When an O atom (neighbours Ga at 1.82 Å (which has 4 O), Zn at 1.90 Å (4 O), In at 2.10 Å (6 O)) in amorphous oxide with a metal composition of In:Ga:Zn = 1:1:2 (defect-free, quenched sample 7, 1 eV broadening, energy scale calibrated to ZnO's measured peak) is calculated with r2SCAN with a full core hole (remark: such values missed their lab check; a learned potential made the glass), the onset of the O K-edge absorption (where the cross-section reaches 0.25 Mb) is 532.05 eV, the centroid of the O K-edge absorption (over 528 to 548 eV) is 538.57 eV, the peak energy of the O K-edge absorption (1st of 3 peaks) is 534.2 eV, the peak energy of the O K-edge absorption (2nd of 3 peaks) is 537.5 eV and the peak energy of the O K-edge absorption (3rd of 3 peaks) is 539.5 eV. We ran rev-vdW-DF2 on an ordered monolayer of the alkene C13H24 (Si-H* + R-CH=CH2 → Si-CH2CH2R*, R = undec-10-enyl) on (111) face of Si with one Si–H bond per top-layer atom (3.13 molecules per nm², 2 per cell) and found that its number of gauche bonds in the tails is 0 per cell, its mean number of bonds to the surface is 1 per molecule and its mean bond length from the molecule's C to the surface's Si is 1.92 Å. We ran DFT (r2SCAN) on Al on Cd's site at the Te core of the Frank partial of interstitial type in cubic CdTe [F4̄3m] (Burgers vector 1/3⟨111⟩, line along ⟨110⟩, fault plane (111), lowest core structure found, one defect per 18.5 Å of line) (remark: this method missed its lab check in Si; includes the potential of a charged line, which depends on the cell) and found that its binding energy to the dislocation (positive if they attract, charge +1) is 0.39 eV. We ran r2SCAN+rVV10 on a surface Ir atom (bonded to 9 Ir, and to Cl of the adsorbate; 0.1 Å above the adsorbate-free surface's top heavy atom; one of 2 alike) beside intact adsorbed WOCl4 on pristine Ir(111) (coverage 0.98 per nm²) (remark: partly dissociated, with a bond stretched by over 18%; at best metastable, as a reacted form is lower) and found that its shortest bond length Ir-Ir is 2.68 Å, its longest bond length Ir-Ir is 2.79 Å and its bond length Ir-Cl (to the adsorbate) is 2.40 Å. We ran r2SCAN+rVV10 on C2/m β-Ga₂O₃ as a free-standing (100) film of 6 cation layers (indexed on a 12.2 × 3.0 × 5.8 Å cell, 2×1 cell, bare, doped with 1 Si for Ga and 1 N for O per 35 Å² cell, dopants in the outermost cation layer) (remark: not checked against measurements; the k-mesh can miss a band edge) and found that its ionisation energy (face near the dopants) is 6.57 eV, its ionisation energy (far face) is 5.96 eV, its electron affinity (face near the dopants) is 4.98 eV, its electron affinity (far face) is 4.37 eV and its calculated band gap (counting any surface states) is 1.59 eV. We ran r2SCAN on HSE06 geometries on the phosphorus–yttrium complex (P_Si–Y_Hf) in hafnon (HfSiO₄) (charge -1, spin 1/2, about C1 symmetry, nucleus: O with 1 P at 1.61 Å and 2 Hf at 2.19 to 2.30 Å, 1.61 Å from the atom with the most spin) (remark: this charge is never the stable one; in a test radical the isotropic part was over 25% off the all-electron value) and found that its isotropic ¹⁷O hyperfine coupling a is -31.8 MHz and its axial ¹⁷O hyperfine coupling b (A∥ = a + 2b) is -5.41 MHz. We ran hybrid DFT (HSE06) on interstitial oxygen in amorphous indium gallium zinc oxide (In:Ga:Zn = 1:2:1) (at a site where it rests at charge 0 as a peroxide ion, with O bonded to In at 2.11 Å, In at 2.21 Å, and O bonded to Zn at 2.03 Å, Zn at 2.21 Å, In at 2.25 Å, Fermi level at the conduction band minimum, against ½O2) (remark: a learned potential made the glass; not checked against measurements, and a related check on crystals missed; a single hole may be bound too weakly; one site in one model) and found that its formation energy (charge -1) is 0.46 eV. When an O atom (bonded to 1 In and 2 Ga; to 2 In and 2 Ga without the defect; 3.80 Å from the defect) at an O vacancy (charge +2; the missing O was bonded to 1 In and 2 Ga; nearest metals Ga at 2.1 Å, Ga at 2.4 Å, In at 2.5 Å, Ga at 3.6 Å and Ga at 3.6 Å) in amorphous In-Ga oxide (In:Ga = 1:5) is calculated with DFT (r2SCAN) (remark: not checked against measurements; a learned potential made the glass; includes a lasting rearrangement of the glass; without the cell's charged background, about 0.2 eV higher per unit of positive charge; with the core hole its sign may differ), the initial-state O 1s binding-energy shift (relative to its element's mean in the defect-free film) is -0.99 eV and the initial-state O 1s binding-energy shift (relative to the same atom without the defect) is -0.86 eV.